When HfPd<sub>2</sub>Zn<sub>2</sub> in I4/mmm is calculated with DFT-PBEsol, the ΔE<sub>f</sub> is -0.56 eV atom⁻¹.

When AgCuReCl<sub>6</sub> in P2<sub>1</sub> is calculated with r2SCAN+rVV10, the ΔE<sub>f</sub> is -0.79 eV atom⁻¹.

When Na<sub>3</sub>LiMo<sub>6</sub>Se<sub>8</sub> in P-1 is calculated with DFT-r2SCAN, the ΔE<sub>f</sub> is -0.86 eV atom⁻¹.

We ran DFT-r2SCAN on Ba3Sc2O5Cl2 in I4/mmm and found that its ΔE<sub>f</sub> is -3.37 eV atom⁻¹.

When Rb<sub>2</sub>AgVSe<sub>4</sub> in Fddd is calculated with r2SCAN+rVV10, the ΔE<sub>f</sub> is -0.98 eV atom⁻¹.

We ran DFT-r2SCAN on LiLa2LuSi2O8F2 in P-1 and found that its ΔE<sub>f</sub> is -3.55 eV atom⁻¹.

We ran DFT-r2SCAN on HfMnIr<sub>2</sub> in Fm-3m and found that its ΔE<sub>f</sub> is -0.82 eV atom⁻¹.

When Sr<sub>3</sub>YAlNb<sub>4</sub>SiO<sub>14</sub> in P2<sub>1</sub> is calculated with DFT-r2SCAN, the ΔE<sub>f</sub> is -3.09 eV atom⁻¹.

When ZrPt<sub>5</sub>Al in C2/m is calculated with DFT-r2SCAN, the ΔE<sub>f</sub> is -0.99 eV atom⁻¹.

When KZrNTe in P4/nmm is calculated with DFT-r2SCAN, the ΔE<sub>f</sub> is -1.34 eV atom⁻¹.

We ran DFT-HSE06 on InBr in Fm-3m and found that its ΔE<sub>f</sub> is -0.70 eV atom⁻¹. In the lab, InBr (Cmcm) shows a formation enthalpy of -175.3 kJ/mol (298.15 K).

When NaSr<sub>3</sub>SiS<sub>3</sub> in I-43m is calculated with DFT-r2SCAN, the ΔE<sub>f</sub> is -1.81 eV atom⁻¹.

When Ta<sub>3</sub>Ga<sub>2</sub>C<sub>2</sub> in P6<sub>3</sub>/mmc is calculated with DFT-r2SCAN, the ΔE<sub>f</sub> is -0.54 eV atom⁻¹.

We ran DFT-r2SCAN on Ho5Pt4 in Pnma and found that its ΔE<sub>f</sub> is -1.30 eV atom⁻¹.

When Ba2LuNbO6 in Fm-3m is calculated with DFT-HSE06, the ΔE<sub>f</sub> is -3.21 eV atom⁻¹.

When GeTa<sub>10</sub>Mo<sub>6</sub>Se<sub>31</sub> in R3m is calculated with r2SCAN+rVV10, the ΔE<sub>f</sub> is -0.81 eV atom⁻¹.

When KRh<sub>2</sub>GeAs in Cmcm is calculated with DFT-r2SCAN, the ΔE<sub>f</sub> is -0.62 eV atom⁻¹.

When CdS in P4/nmm is calculated with r2SCAN+rVV10, the ΔE<sub>f</sub> is -0.60 eV atom⁻¹. When CdS (α, wurtzite, P63mc) is measured, the formation enthalpy is -34.5 kcal/mol (298 K).

When Mg<sub>19</sub>Cd<sub>5</sub>Te<sub>23</sub> in Amm2 is calculated with r2SCAN+rVV10, the ΔE<sub>f</sub> is -0.88 eV atom⁻¹.

When Sn(SO<sub>4</sub>)<sub>2</sub> in P2<sub>1</sub>/c is calculated with DFT-r2SCAN, the ΔE<sub>f</sub> is -1.44 eV atom⁻¹. Measurements on Sn(SO4)2 (phase not stated) find a formation enthalpy of -393.4 kcal/mol, or -1.551 eV/atom (single crystal, 298 K).

We ran DFT-r2SCAN on Zr<sub>3</sub>Co<sub>39</sub>Ga<sub>38</sub> in P4 and found that its ΔE<sub>f</sub> is -0.19 eV atom⁻¹.

When Ni<sub>5</sub>Ir<sub>10</sub>Au<sub>3</sub> in P-3m1 is calculated with DFT-r2SCAN, the ΔE<sub>f</sub> is 0.06 eV atom⁻¹.

We ran DFT-r2SCAN on Sc<sub>6</sub>Cu<sub>16</sub>Al<sub>7</sub> in Fm-3m and found that its ΔE<sub>f</sub> is -0.40 eV atom⁻¹.

When RuW<sub>5</sub>N<sub>6</sub> in I4/mmm is calculated with DFT-r2SCAN, the ΔE<sub>f</sub> is -0.34 eV atom⁻¹.